Relaxed structures from a DFT study of a Si vacancy near the interface of Al2O3 on Si(001)

They can include metastable forms and reference structures, such as a clean host or a free molecule. Learned potentials proposed many of the starting structures, and made any amorphous part.

A periodic cell (Al54H4O93Si103, charge -3, net moment 1 μB), relaxed in r2SCAN:
254
Lattice="10.8885 0 0 0 10.8885 0 0.0498 0.3116 31.9149" pbc="T T T"
O 1.407 4.253 0.04
O 4.002 7.107 0.117
Si 5.971 10.453 0.523
Si 8.347 2.584 0.566
Si 0.198 5.309 0.553
Si 5.072 5.937 0.564
Si 10.652 0.465 0.72
Si 2.514 3.208 0.741
Si 3.011 8.268 0.738
Si 7.696 8.793 0.681
Si 1.34 6.984 1.834
Si 6.836 1.366 1.861
Si 9.519 4.18 1.899
Si 6.762 6.999 1.881
Si 9.461 9.737 1.907
Si 1.373 1.574 1.995
Si 4.061 4.363 2.017
Si 4.263 9.708 2.029
Si 5.462 2.854 3.186
Si 8.162 5.612 3.2
Si 10.868 8.332 3.201
Si 2.788 0.187 3.269
Si 2.66 5.685 3.348
Si 8.158 0.153 3.376
Si 10.845 2.881 3.356
Si 5.491 8.299 3.417
Si 6.8 4.242 4.59
Si 9.507 6.988 4.615
Si 1.348 9.704 4.595
Si 9.503 1.529 4.724
Si 4.096 1.57 4.652
Si 1.327 4.28 4.695
Si 4.049 6.989 4.724
Si 6.824 9.683 4.763
Si 5.42 0.192 6.049
Si 10.878 0.152 6.029
Si 2.715 2.908 6.026
Si 8.131 2.912 6.035
Si 5.431 5.587 6.009
Si 10.856 5.654 6.03
Si 2.688 8.376 6.03
Si 8.189 8.316 6.069
Si 1.359 1.522 7.381
Si 6.769 1.557 7.421
Si 4.064 4.262 7.401
Si 9.511 4.272 7.383
Si 1.332 7.022 7.4
Si 6.787 6.962 7.392
Si 4.047 9.721 7.408
Si 9.505 9.716 7.434
Si 10.87 2.883 8.728
Si 2.698 0.175 8.786
Si 8.101 0.184 8.811
Si 5.394 2.901 8.789
Si 8.156 5.621 8.755
Si 2.711 5.652 8.752
Si 5.422 8.344 8.761
Si 10.889 8.391 8.784
Si 9.525 1.532 10.134
Si 1.361 4.244 10.076
Si 6.795 4.261 10.113
Si 9.504 7.029 10.093
Si 4.037 1.53 10.166
Si 4.074 7.005 10.156
Si 1.343 9.731 10.195
Si 6.692 9.721 10.218
Si 10.871 5.628 11.378
Si 2.643 2.861 11.494
Si 8.125 2.88 11.47
Si 5.488 5.646 11.488
Si 2.739 8.388 11.547
Si 8.16 8.375 11.496
Si 10.899 0.252 11.561
Si 5.269 0.169 11.659
Si 4.165 4.16 12.732
Si 9.428 4.386 12.729
Si 1.349 6.931 12.756
Si 6.813 1.496 12.884
Si 6.808 7.06 12.893
Si 9.531 9.716 12.881
Si 1.353 1.566 12.993
Si 3.774 9.807 13.205
Si 10.763 3.05 14.032
Si 2.832 5.553 13.983
Si 5.5 2.873 14.233
Si 0.085 8.344 14.161
Si 5.445 8.478 14.207
Si 8.172 0.165 14.315
Si 8.236 5.693 14.251
Si 1.938 9.65 14.903
Si 1.461 4.221 15.308
Si 4.255 6.842 15.321
Si 4.217 1.314 15.426
Si 9.664 1.591 15.53
Si 6.972 4.151 15.553
Si 9.654 7.012 15.665
Si 6.787 9.692 15.769
Si 0.908 0.61 15.9
Si 2.374 2.337 16.388
Si 2.776 8.123 16.521
Si 5.823 5.809 16.68
Si 0.575 5.855 16.698
Si 8.017 8.103 17.034
Si 5.658 0.514 17.061
Si 8.127 2.669 17.061
O 1.576 7.114 17.106
O 6.917 6.886 17.345
H 0.785 11.017 17.366
O 7.081 1.383 17.558
H 5.034 5.303 17.818
O 3.576 8.772 17.771
O 2.178 2.359 18.081
O 0.492 5.093 18.168
O 8.544 8.728 18.435
O 8.409 3.326 18.503
O 5.258 0.41 18.735
Al 1.618 0.83 19.086
Al 1.1 3.604 19.117
O 1.472 10.017 19.301
Al 7.047 0.88 19.393
Al 3.718 8.28 19.408
O 8.809 0.587 19.621
O 0.363 2.03 19.579
O 2.528 4.636 19.563
O 5.417 7.606 19.609
Al 1.174 6.022 19.71
O 5.447 4.672 19.859
O 7.937 5.596 19.855
Al 8.663 9.63 19.939
Al 6.272 6.147 19.999
O 2.262 7.453 19.988
Al 7.684 3.76 20.12
O 10.71 7.182 20.104
O 6.628 2.292 20.32
Al 0.861 8.756 20.342
Al 4.436 0.229 20.351
O 2.884 1.07 20.399
O 6.933 10.167 20.359
O 0.303 4.638 20.526
Al 9.886 1.598 20.578
Al 3.916 4.4 20.553
Al 9.132 6.623 20.684
O 4.278 9.42 20.659
O 10.174 9.591 20.83
Al 6.006 8.725 20.947
O 8.088 8.083 21.09
O 9.114 3.12 21.169
O 4.129 3.012 21.623
O 6.131 6.58 21.774
O 5.22 0.729 21.89
O 10.649 0.926 22.014
Al 2.79 1.869 21.98
Al 5.862 2.491 22.039
O 3.419 5.473 21.987
O 6.957 4.035 22.061
Al 10.449 4.398 22.091
O 1.393 9.187 22.112
O 9.108 5.679 22.221
O 1.52 3.089 22.359
Al 10.671 10.03 22.502
Al 4.67 6.444 22.723
O 6.192 9.12 22.724
O 7.371 1.649 22.908
Al 2.185 4.616 22.947
Al 8.23 8.423 22.871
Al 6.661 10.913 22.863
Al 8.338 3.097 22.967
O 0.732 5.577 23.032
Al 7.238 5.561 23.074
O 10.011 8.295 23.194
O 8.336 10.192 23.247
O 2.194 0.876 23.306
O 3.989 7.935 23.253
O 10.081 3.157 23.447
Al 2.437 8.735 23.401
Al 0.441 1.807 23.485
Al 10.916 6.961 23.923
O 7.665 7.137 23.947
O 5.309 2.728 23.965
O 5.493 5.564 23.982
O 10.743 10.82 24.228
O 7.963 4.339 24.308
Al 4.991 9.162 24.253
O 2.997 4.114 24.411
O 5.727 10.818 24.476
O 1.476 7.81 24.569
Al 4.756 4.198 24.694
O 3.201 9.731 24.721
Al 9.127 10.475 24.82
Al 2.159 0.44 25.067
Al 5.087 1.417 25.077
O 1.057 2.049 25.275
O 10.262 6.15 25.347
Al 8.881 5.057 25.585
Al 7.406 7.671 25.63
O 5.717 8.283 25.636
O 3.457 1.565 25.692
O 8.556 9.039 25.697
Al 2.324 3.158 25.843
O 8.541 0.598 26.174
Al 2.012 8.442 26.181
O 7.729 6.096 26.439
O 1.441 10.226 26.428
O 4.494 4.337 26.476
O 1.857 4.92 26.525
O 5.875 2.009 26.564
O 9.883 4.221 26.804
O 3.478 7.435 26.756
Al 0.293 5.747 26.904
Al 3.396 5.698 27.059
Al 7.357 1.372 27.18
O 0.807 7.527 27.171
Al 5.194 8.112 27.412
Al 8.226 9.756 27.355
O 2.731 2.897 27.733
Al 4.726 2.864 27.68
O 7.249 8.29 27.677
Al 0.418 10.861 27.75
O 9.937 9.725 27.938
Al 9.681 2.979 27.991
O 7.965 2.659 28.165
Al 7.618 6.59 28.166
O 7.056 10.891 28.224
O 10.611 1.518 28.328
O 5.655 6.542 28.262
O 4.694 9.438 28.36
O 9.443 6.887 28.513
Al 10.646 8.138 28.471
O 0.53 5.242 28.672
O 4.425 1.359 28.775
O 3.321 5.278 28.841
Al 1.907 4.199 28.899
O 1.798 10.943 28.939
Al 2.694 1.547 28.959
O 5.604 3.785 28.952
Al 5.451 10.757 29.138
O 7.959 5.233 29.289
Al 5.003 5.408 29.434
Al 7.289 3.642 29.534
Al 9.819 5.417 29.621
O 9.912 3.533 29.662
O 1.633 2.696 29.891
O 0.555 8.608 29.87
Al 10.83 2.086 30.216
Al 1.378 9.963 30.407
O 5.679 10.923 30.852
O 0.384 0.45 31.046
O 7.533 3.163 31.146
O 5.5 5.577 31.053
O 10.285 6.027 31.164
H 8.15 8.711 31.206
O 2.629 9.607 31.48
H 3.375 2.9 31.564
O 9.773 2.018 31.836

A periodic cell (Al54H4O93Si103, charge -2), relaxed in r2SCAN:
254
Lattice="10.8885 0 0 0 10.8885 0 0.0498 0.3116 31.9149" pbc="T T T"
O 1.397 4.19 0.077
O 3.995 7.059 0.126
Si 5.961 10.393 0.529
Si 8.336 2.555 0.568
Si 0.197 5.262 0.566
Si 5.073 5.891 0.556
Si 10.668 0.422 0.701
Si 2.516 3.148 0.749
Si 3.005 8.219 0.748
Si 7.693 8.725 0.681
Si 1.346 6.929 1.847
Si 6.83 1.308 1.862
Si 9.519 4.136 1.916
Si 6.762 6.935 1.886
Si 9.462 9.671 1.903
Si 1.385 1.513 2.013
Si 4.073 4.308 2.009
Si 4.264 9.636 2.048
Si 5.476 2.802 3.192
Si 8.156 5.55 3.221
Si 10.883 8.286 3.214
Si 2.791 0.114 3.294
Si 8.167 0.104 3.379
Si 10.845 2.82 3.376
Si 2.677 5.625 3.351
Si 5.497 8.222 3.428
Si 4.117 1.5 4.648
Si 6.808 4.17 4.609
Si 9.516 6.931 4.608
Si 1.358 9.639 4.622
Si 9.513 1.461 4.741
Si 1.351 4.213 4.687
Si 4.07 6.903 4.744
Si 6.84 9.61 4.749
Si 5.452 0.123 6.048
Si 2.729 2.835 6.023
Si 5.441 5.487 6.043
Si 10.877 5.585 6.013
Si 2.72 8.311 6.036
Si 10.882 0.082 6.052
Si 8.136 2.837 6.056
Si 8.197 8.249 6.068
Si 1.373 1.458 7.387
Si 4.094 4.127 7.442
Si 9.524 4.212 7.377
Si 1.368 6.939 7.381
Si 6.8 6.886 7.394
Si 4.082 9.656 7.416
Si 6.793 1.467 7.454
Si 9.503 9.636 7.451
Si 10.877 2.827 8.729
Si 2.753 5.573 8.729
Si 2.723 0.124 8.784
Si 8.171 5.544 8.757
Si 0.03 8.304 8.751
Si 5.461 8.277 8.763
Si 5.399 2.733 8.87
Si 8.088 10.96 8.859
Si 1.369 4.215 10.049
Si 9.518 1.471 10.133
Si 6.809 4.173 10.113
Si 9.557 6.943 10.068
Si 4.073 6.952 10.126
Si 1.397 9.618 10.14
Si 4.093 1.285 10.304
Si 6.652 9.636 10.299
Si 2.738 2.86 11.388
Si 0.037 5.601 11.401
Si 8.228 8.307 11.436
Si 0.05 0.146 11.487
Si 8.092 2.772 11.502
Si 5.54 5.63 11.453
Si 2.92 8.469 11.525
Si 5.001 10.544 12.099
Si 4.181 4.187 12.698
Si 9.496 4.267 12.708
Si 1.445 7 12.694
Si 1.424 1.557 12.822
Si 6.707 1.35 12.868
Si 6.93 6.996 12.867
Si 9.533 9.697 12.85
Si 3.143 0.198 13.783
Si 5.615 8.714 13.832
Si 2.883 5.617 13.96
Si 10.866 2.989 14.057
Si 0.073 8.323 14.114
Si 5.515 2.905 14.176
Si 8.306 5.612 14.239
Si 8.199 0.196 14.294
Si 4.268 7.19 15.046
Si 1.649 9.757 15.133
Si 1.51 4.258 15.309
Si 4.16 1.517 15.524
Si 9.571 1.683 15.537
Si 6.856 4.256 15.554
Si 9.667 7.006 15.66
Si 6.824 9.698 15.679
Si 0.626 0.639 16.263
Si 2.241 2.35 16.503
Si 5.708 6.049 16.531
Si 2.77 8.221 16.491
Si 0.605 5.878 16.697
Si 5.639 0.449 17.038
Si 8 2.76 17.034
O 1.679 7.088 17.05
Si 8.016 8.138 17.009
O 6.885 6.947 17.311
O 7.001 1.419 17.506
H 4.766 5.615 17.597
H 0.413 0.253 17.703
O 3.629 8.781 17.742
O 2.194 2.416 18.186
O 0.514 5.131 18.172
O 8.542 8.767 18.41
O 8.334 3.354 18.486
O 5.24 0.393 18.709
Al 1.627 0.88 19.191
Al 1.09 3.652 19.179
O 1.53 10.052 19.301
Al 7.037 0.913 19.365
Al 3.737 8.312 19.392
O 8.8 0.627 19.591
O 0.362 2.074 19.645
O 2.523 4.685 19.598
O 5.44 7.651 19.584
Al 1.185 6.067 19.718
O 5.453 4.717 19.768
O 7.947 5.633 19.843
Al 8.665 9.664 19.923
Al 6.283 6.188 19.96
O 2.272 7.496 19.967
Al 7.647 3.796 20.114
O 10.719 7.227 20.1
O 6.601 2.309 20.306
Al 0.88 8.796 20.339
O 6.931 10.203 20.344
Al 4.454 0.238 20.363
O 2.913 1.094 20.442
Al 3.945 4.444 20.535
O 0.283 4.689 20.529
Al 9.857 1.623 20.594
Al 9.14 6.657 20.677
O 4.288 9.432 20.667
O 10.188 9.643 20.805
Al 6.024 8.746 20.941
O 8.097 8.125 21.077
O 9.09 3.151 21.155
O 4.157 3.061 21.612
O 6.133 6.608 21.748
O 5.219 0.751 21.905
O 10.619 0.952 22.034
Al 2.837 1.91 22.01
Al 5.868 2.51 22.038
O 6.946 4.064 22.039
O 3.435 5.509 21.979
Al 10.443 4.447 22.096
O 1.395 9.212 22.108
O 9.101 5.714 22.215
O 1.546 3.119 22.353
Al 10.668 10.05 22.502
Al 4.682 6.477 22.716
O 6.216 9.142 22.721
O 7.377 1.675 22.895
Al 8.343 3.124 22.949
Al 2.197 4.653 22.936
Al 8.224 8.452 22.868
Al 6.673 10.937 22.872
O 0.739 5.611 23.021
Al 7.242 5.587 23.061
O 10.01 8.313 23.178
O 2.197 0.905 23.302
O 3.998 7.964 23.25
O 8.352 10.22 23.255
O 10.09 3.197 23.428
Al 2.44 8.757 23.398
Al 0.458 1.849 23.468
Al 10.914 6.985 23.922
O 7.665 7.158 23.94
O 5.307 2.743 23.961
O 5.503 5.586 23.969
O 10.776 10.811 24.238
O 7.963 4.356 24.289
Al 4.995 9.183 24.256
O 3.001 4.148 24.408
O 5.736 10.835 24.477
O 1.478 7.828 24.564
Al 4.764 4.221 24.685
O 3.201 9.753 24.716
Al 9.154 10.478 24.83
Al 2.139 0.447 25.058
Al 5.083 1.43 25.071
O 1.052 2.072 25.265
O 10.27 6.147 25.339
Al 8.883 5.058 25.575
Al 7.411 7.679 25.627
O 5.723 8.297 25.635
O 3.45 1.574 25.676
O 8.571 9.041 25.701
Al 2.335 3.162 25.829
O 8.558 0.599 26.183
Al 2.013 8.446 26.181
O 7.736 6.101 26.433
O 1.445 10.229 26.436
O 4.504 4.343 26.469
O 5.878 2.007 26.56
O 1.861 4.906 26.551
O 3.481 7.437 26.748
O 9.876 4.218 26.804
Al 0.291 5.743 26.902
Al 3.407 5.703 27.053
Al 7.359 1.366 27.178
O 0.808 7.521 27.168
Al 5.2 8.113 27.408
Al 8.235 9.754 27.358
O 2.752 2.885 27.723
Al 4.734 2.862 27.674
O 7.254 8.288 27.676
Al 0.423 10.858 27.755
Al 9.681 2.977 27.996
O 9.944 9.723 27.952
O 7.966 2.649 28.172
Al 7.624 6.587 28.163
O 7.06 10.886 28.225
O 10.621 1.516 28.334
O 5.66 6.539 28.256
O 4.692 9.428 28.368
O 9.443 6.887 28.529
Al 10.65 8.131 28.47
O 0.518 5.228 28.672
O 4.441 1.353 28.782
Al 1.911 4.193 28.849
O 3.324 5.277 28.833
O 5.609 3.78 28.948
O 1.81 10.94 28.946
Al 2.71 1.544 28.955
Al 5.458 10.746 29.138
O 7.964 5.223 29.288
Al 5.006 5.401 29.422
Al 7.29 3.634 29.535
Al 9.82 5.409 29.627
O 9.907 3.514 29.681
O 1.643 2.7 29.875
O 0.573 8.589 29.867
Al 10.849 2.079 30.205
Al 1.401 9.942 30.396
O 5.678 10.88 30.861
O 0.395 0.432 31.043
O 5.509 5.55 31.043
O 7.53 3.148 31.153
O 10.29 5.995 31.181
H 8.146 8.658 31.204
O 2.605 9.583 31.522
H 3.362 2.818 31.576
O 9.767 1.973 31.884

A periodic cell (Al54H4O93Si103, charge -2), relaxed in r2SCAN:
254
Lattice="10.8885 0 0 0 10.8885 0 0.0498 0.3116 31.9149" pbc="T T T"
O 1.452 4.261 0.06
O 4.063 7.14 0.142
Si 6.017 10.456 0.518
Si 8.384 2.611 0.578
Si 0.244 5.321 0.55
Si 5.123 5.952 0.557
Si 10.718 0.473 0.713
Si 2.572 3.22 0.732
Si 7.754 8.796 0.678
Si 3.058 8.291 0.756
Si 1.395 6.994 1.838
Si 6.879 1.368 1.871
Si 9.577 4.201 1.917
Si 6.825 7.003 1.879
Si 9.516 9.733 1.92
Si 1.447 1.585 2.003
Si 4.121 4.375 2.011
Si 4.33 9.724 2.047
Si 5.533 2.878 3.195
Si 8.23 5.634 3.222
Si 0.062 8.354 3.219
Si 2.865 0.209 3.298
Si 2.73 5.702 3.349
Si 8.226 0.175 3.388
Si 0.031 2.9 3.376
Si 5.572 8.31 3.423
Si 6.869 4.258 4.596
Si 9.595 7.004 4.63
Si 1.444 9.712 4.608
Si 9.586 1.534 4.73
Si 4.175 1.604 4.675
Si 1.411 4.303 4.704
Si 4.125 7.005 4.721
Si 6.924 9.678 4.774
Si 0.099 0.167 6.023
Si 5.505 0.189 6.044
Si 8.216 2.931 6.024
Si 5.509 5.61 6.009
Si 2.775 8.378 6.049
Si 2.801 2.968 6.064
Si 0.069 5.675 6.059
Si 8.311 8.335 6.106
Si 1.44 1.548 7.383
Si 6.87 1.557 7.39
Si 9.585 4.286 7.387
Si 6.875 6.964 7.388
Si 4.13 9.723 7.422
Si 4.142 4.355 7.458
Si 1.446 7.032 7.462
Si 9.709 9.696 7.468
Si 8.266 0.184 8.726
Si 0.062 2.913 8.736
Si 5.496 2.928 8.732
Si 2.739 0.168 8.779
Si 8.242 5.63 8.763
Si 5.503 8.321 8.755
Si 2.841 5.775 8.904
Si 0.212 8.408 8.917
Si 4.14 1.54 10.046
Si 9.586 1.534 10.121
Si 6.875 4.242 10.098
Si 1.412 4.296 10.094
Si 9.617 7.008 10.107
Si 6.885 9.706 10.054
Si 4.19 7.21 10.393
Si 1.645 9.699 10.408
Si 2.734 2.85 11.4
Si 5.388 10.948 11.372
Si 0.022 0.142 11.489
Si 8.134 2.813 11.476
Si 0.044 5.633 11.47
Si 5.555 5.609 11.464
Si 8.201 8.32 11.454
Si 3.76 9.3 12.07
Si 4.136 4.188 12.703
Si 9.502 4.266 12.726
Si 1.452 7.062 12.671
Si 6.74 1.394 12.813
Si 1.374 1.513 12.821
Si 6.893 6.949 12.877
Si 9.513 9.661 12.869
Si 2.797 10.775 13.829
Si 5.324 8.405 13.863
Si 2.732 5.537 13.951
Si 5.384 2.798 14.14
Si 10.808 2.918 14.076
Si 10.841 8.178 14.14
Si 8.232 5.537 14.257
Si 8.087 10.98 14.265
Si 4.11 6.949 15.192
Si 1.438 4.162 15.345
Si 1.386 9.61 15.304
Si 4.028 1.302 15.419
Si 9.451 1.603 15.511
Si 6.752 4.143 15.521
Si 6.637 9.575 15.602
Si 9.551 6.904 15.711
Si 0.434 0.544 16.369
Si 2.134 2.203 16.491
Si 5.603 5.864 16.61
Si 2.64 8.099 16.57
Si 0.502 5.767 16.736
Si 5.54 0.35 17.024
Si 7.897 2.682 17.003
Si 7.866 8.033 17.004
O 1.559 6.975 17.187
O 6.764 6.821 17.361
O 6.912 1.321 17.471
H 4.751 5.343 17.703
H 0.17 0.273 17.82
O 3.556 8.695 17.761
O 2.206 2.286 18.176
O 0.42 4.993 18.198
O 8.379 8.748 18.375
O 8.204 3.29 18.455
O 5.167 0.317 18.701
Al 1.604 0.812 19.216
Al 1.103 3.58 19.183
Al 6.983 0.865 19.346
O 1.517 9.983 19.287
Al 3.684 8.274 19.42
O 2.542 4.633 19.523
O 8.75 0.585 19.572
O 0.343 2.025 19.642
O 5.386 7.615 19.586
Al 1.165 6.01 19.685
O 5.479 4.658 19.8
O 7.925 5.599 19.825
Al 6.266 6.167 19.927
Al 8.607 9.622 19.901
O 2.236 7.438 20.001
Al 7.554 3.761 20.096
O 10.681 7.165 20.058
O 6.542 2.246 20.307
Al 0.842 8.737 20.329
O 6.875 10.171 20.358
Al 4.425 11.074 20.378
O 2.88 1.032 20.467
Al 3.934 4.398 20.518
Al 9.814 1.595 20.57
O 0.354 4.63 20.573
Al 9.105 6.623 20.662
O 4.247 9.384 20.698
O 10.148 9.593 20.769
Al 5.984 8.694 20.956
O 9.044 3.124 21.117
O 8.065 8.091 21.063
O 4.133 3.02 21.602
O 6.106 6.59 21.73
O 5.169 0.713 21.93
O 10.591 0.913 22
Al 2.838 1.851 22.032
Al 5.836 2.471 22.044
O 6.914 4.028 22.037
O 3.411 5.465 21.954
Al 10.42 4.424 22.095
O 1.358 9.179 22.092
O 9.08 5.681 22.197
O 1.548 3.051 22.386
Al 10.63 10.019 22.475
Al 4.65 6.446 22.696
O 6.192 9.106 22.73
O 7.35 1.641 22.887
Al 8.317 3.093 22.925
Al 2.175 4.61 22.925
Al 8.201 8.421 22.858
Al 6.646 10.902 22.866
O 0.717 5.571 23.038
Al 7.216 5.557 23.054
O 3.97 7.933 23.244
O 9.987 8.281 23.157
O 8.33 10.19 23.235
O 2.182 0.829 23.305
O 10.064 3.152 23.396
Al 2.418 8.747 23.383
Al 0.434 1.797 23.454
O 5.483 5.562 23.948
Al 10.904 6.966 23.915
O 7.65 7.128 23.934
O 5.289 2.719 23.958
O 10.739 10.804 24.211
O 7.956 4.334 24.279
Al 4.977 9.148 24.26
O 2.992 4.134 24.406
O 5.72 10.806 24.482
O 1.458 7.819 24.553
Al 4.752 4.202 24.68
O 3.188 9.71 24.736
Al 9.126 10.47 24.811
Al 2.138 0.431 25.066
Al 5.08 1.408 25.077
O 1.045 2.049 25.254
O 10.255 6.143 25.337
Al 8.873 5.045 25.568
Al 7.405 7.664 25.62
O 5.716 8.273 25.636
O 3.445 1.558 25.675
O 8.559 9.031 25.687
Al 2.321 3.148 25.821
O 8.545 0.593 26.169
Al 2.016 8.446 26.161
O 7.732 6.089 26.432
O 1.432 10.227 26.43
O 4.51 4.343 26.466
O 1.859 4.903 26.546
O 5.879 2.007 26.557
O 3.479 7.436 26.749
O 9.874 4.211 26.795
Al 0.289 5.746 26.892
Al 3.407 5.7 27.045
Al 7.362 1.368 27.176
O 0.809 7.523 27.157
Al 8.233 9.751 27.346
Al 5.2 8.111 27.413
O 2.752 2.887 27.714
Al 4.742 2.872 27.674
O 7.255 8.287 27.67
Al 0.42 10.861 27.753
O 9.941 9.725 27.943
Al 9.681 2.981 27.998
O 7.968 2.648 28.178
Al 7.628 6.589 28.16
O 7.064 10.886 28.217
O 10.622 1.522 28.338
O 5.665 6.54 28.256
O 4.702 9.43 28.378
O 9.448 6.897 28.526
Al 10.659 8.138 28.464
O 0.521 5.234 28.662
O 4.446 1.36 28.777
Al 1.914 4.2 28.84
O 3.331 5.278 28.828
Al 2.715 1.553 28.948
O 1.813 10.952 28.937
O 5.615 3.785 28.958
Al 5.468 10.755 29.136
O 7.975 5.229 29.286
Al 5.01 5.41 29.425
Al 7.3 3.642 29.542
Al 9.83 5.421 29.623
O 9.917 3.526 29.679
O 1.655 2.712 29.876
O 0.59 8.611 29.855
Al 10.863 2.094 30.203
Al 1.418 9.961 30.395
O 5.722 10.928 30.852
O 5.521 5.592 31.041
O 0.417 0.456 31.05
O 7.564 3.187 31.166
O 10.318 6.024 31.168
H 8.221 8.732 31.203
O 2.638 9.632 31.516
H 3.419 2.904 31.551
O 9.811 2.02 31.896
